[rVV10] TiSnS4 in P-3m1, #164, aluminum substituting for titanium, 12.5% Al substitution (remark: doubtful: the moment doesn't fit the electron count, so bands are partly filled on this k-mesh): calculated gap between filled and empty levels = 0.000 eV
[PBEsol+U] palmierite-type strontium orthovanadate, tin substituting for vanadium, 25% Sn substitution (remark: doubtful: the cell's symmetry or starting geometry may have kept it from a lower structure): calculated gap between filled and empty levels = 0.000 eV
[r2SCAN] Na2NbVS4 in P-6m2, neutral S-on-Na antisite, 32-atom cell (remark: doubtful): calculated gap between filled and empty levels = 0.000 eV
[HSE06] K2PtAs2 in C2/c, neutral As interstitial, 30-atom cell: calculated gap between filled and empty levels = 0.506 eV, net spin moment of the cell = 1 μB, largest spin moment on one atom = 0.164 μB
[HSE06] Ga2Al5As4Sb3 in R3m, neutral Sb vacancy (site 3 of 3), 42-atom cell: calculated gap between filled and empty levels = 0.000 eV
[HSE06] α-molybdenum trioxide, germanium substituting for oxygen (site 1 of 3), 8.33% Ge substitution: calculated gap between filled and empty levels = 0.000 eV
[r2SCAN+SOC] HgGa4Sb4Se in Cm, #8, sulfur substituting for antimony (site 4 of 4), on 1 of 12 sublattice sites: calculated gap between filled and empty levels = 0.000 eV
[HSEsol] stannite Cu2HgGeS4 in I-42m, #121, molybdenum substituting for germanium, on 1 of 5 sublattice sites: calculated gap between filled and empty levels = 0.737 eV
[LDA] Sn4S3Se4Te in Pm, #6, neutral tin antisite on the sulfur site (site 3 of 3), 24-atom supercell: calculated gap between filled and empty levels = 0.000 eV
[HSE06] MgVO3 in Cmcm, #63, gallium substituting for magnesium, on 1 of 6 sublattice sites: calculated gap between filled and empty levels = 1.681 eV, net spin moment of the cell = 7 μB, largest spin moment on one atom = 1.514 μB
[revTPSS] Hg2Ge2PAs3 in C2, S substituting for As (site 2 of 2), 8.33% S: calculated gap between filled and empty levels = 0.000 eV
[HSE06] FeAl2 in Fddd: calculated gap between filled and empty levels = 0.785 eV
[LDA] ordered WS0.25Te1.75 in P3m1, #156, iodine substituting for tellurium (site 1 of 7), on 1 of 28 sublattice sites: calculated gap between filled and empty levels = 0.000 eV
[HSE06] Rb2AgBr3 in Pnma, #62, platinum substituting for silver, on 1 of 8 sublattice sites: calculated gap between filled and empty levels = 2.042 eV, net spin moment of the cell = 1 μB, largest spin moment on one atom = 0.708 μB
[HISS] CuGaW2O8 in C2/c, #15, fluorine substituting for oxygen (next to 1 Cu and 2 W), on 1 of 32 sublattice sites: calculated gap between filled and empty levels = 1.613 eV, net spin moment of the cell = 1 μB, largest spin moment on one atom = 0.463 μB
[vdW-DF-C09] In5As4Sb in Cm, neutral In interstitial, 30-atom cell: calculated gap between filled and empty levels = 0.000 eV